Calculated properties

Q: What does DFT-r2SCAN give for Sc<sub>2</sub>Ru<sub>3</sub>Si in No. 194?
A: The interband ε2 (3 eV) is 16 and the interband ε2 (5 eV) is 7.7.

Q: What does r²SCAN+rVV10 give for SrCuVTe3 in P21/m?
A: The magnetisation is 0.15 T and the spin polarisation at Fermi level is 75 %.

Q: What does DFT-r2SCAN give for Ti<sub>10</sub>CuSb<sub>5</sub> in No. 97?
A: The electrons per atom (filled shells, Sb 5p) is 3.8 and the band centre from the Fermi level (filled shells, Sb 5p) is -3.94 eV.

Task: estimate the DFT-r2SCAN result for Sr<sub>2</sub>CaGe<sub>2</sub> in No. 127.
Answer: volume 30.4 Å³/atom